Computed values

Within r²SCAN, a-Mg0.8Sc0.2O0.94N0.1/InAs (remark: a learned potential made the glass; this method failed its lab check) is found to have an insulator density of 3.054 g/cm^3 and a gate dielectric optical permittivity ε_opt of 3.389. a film of Cd(0001) on ZrO2(110) (polar orthorhombic hafnia type) was studied in r2SCAN+rVV10 (remark: this method failed a lab check: a work of adhesion's change between two substrates), where its interfacial work of separation equals 0.79 J/m^2, its Wad (capped at 2γ_metal) equals 0.79 J/m^2 and its Young contact angle θY equals 44 °. Within r2SCAN+rVV10 with HSE06 band edges, cubic BaS(100) with a hexagonal NiAs(10-10) overlayer (remark: this method failed a lab check: a barrier's change between two metals on one substrate) is found to have an n-type Schottky barrier height of 1.59 eV and a p-type Schottky barrier height of 1.48 eV. orthorhombic Cd2GeAs4(100) on a hexagonal ZnS(10-10) [4H polytype] substrate was studied in r2SCAN+rVV10, where its interfacial work of separation equals 1.00 J/m^2, its shortest nearest-neighbor distance across the interface equals 2.44 Å and its dipole potential step across the interface equals -0.32 eV. Within dielectric-dependent PBE0, a-La0.8Be0.2O1.4/4H-SiC (remark: a learned potential made the glass) is found to have a theoretical dielectric film band gap (Eg) of 5.236 eV. a largely disordered Pb3V gate electrode on a-HfO2, interfacial oxygen 2 nm⁻² was studied in r²SCAN (remark: a learned potential made the glass; this method failed its lab check), where its effective work function (EWF) equals 4.438 eV. Ge(110) contacted by TiB was studied in r²SCAN, where its interfacial energy γ equals 1.23 J/m^2. Within r2SCAN+rVV10 with HSE06 band edges, F-43m SiC(111)B on P63/mmc Sc2O2S(0001) is found to have a valence band offset ΔEv (positive if lower in Sc2O2S) of 1.83 eV and a conduction band offset ΔEc (positive if lower in Sc2O2S) of 0.81 eV. Pnma SrSnO3(001) on Cmce P(010) was studied in r2SCAN+rVV10 with HSE06 band edges, where its valence band offset ΔEv (positive if lower in P) equals -2.80 eV and its conduction band offset ΔEc (positive if lower in P) equals 0.38 eV. rhombohedral Al2O3(0001) grown on rhombohedral IrF3(0001) was studied in r2SCAN+rVV10 with HSE06 band edges, where its valence band offset ΔEv (positive if lower in IrF3) equals -1.06 eV and its conduction band offset ΔEc (positive if lower in IrF3) equals 3.91 eV. Within r2SCAN+rVV10 with HSE06 band edges, P42/nmc ZrO2(001) on I4/mmm Sr2TiO4(001) is found to have a valence band offset ΔEv (positive if lower in Sr2TiO4) of -1.56 eV and a conduction band offset ΔEc (positive if lower in Sr2TiO4) of 0.59 eV. Within r²SCAN, AlGaN2(0001) contacted by V3Si is found to have an interfacial energy γ of 0.97 J/m^2. Within r2SCAN+rVV10 with HSE06 band edges, a film of In(101) on HfO2(100) (polar orthorhombic hafnia type) is found to have an n-type Schottky barrier height of 1.55 eV. Within r2SCAN+rVV10, I-42d CuInS2(101) on P-3m1 ZrSe2(0001) is found to have an interfacial work of separation of 0.21 J/m^2, a shortest nearest-neighbor distance across the interface of 3.32 Å and a dipole potential step across the interface of -0.12 eV. Mo substituting for Co at the CoSi2(001)/Si(001) interface with a half monolayer of Co (areal density 1.69 × 10¹⁴ cm⁻²) was studied in r²SCAN (remark: another sort of site lies lower; the contact is strongly strained; a lone dopant may differ; an idealized interface; this method failed its lab check), where its segregation energy from bulk CoSi2 equals -0.70 eV. amorphous SiO2/largely crystalline HfO2 with an oxide layer of 75% Sc and 25% Nb was studied in r2SCAN with HSE06's opening (remark: a learned potential made the glass), where its theoretical energy gap of the slab equals 4.546 eV.